Simulation summary

r²SCAN predicts that K₃Sr₂Ca₂Bi₃F₂₀(010) surface [Cmmm] has an ionization potential of 7.10 eV.